SrHfZrIr2 [No. 119] by r2SCAN => reflectivity (450 nm) 42 %, reflectivity (550 nm) 44 %, reflectivity (633 nm) 43 %, reflectivity (650 nm) 43 %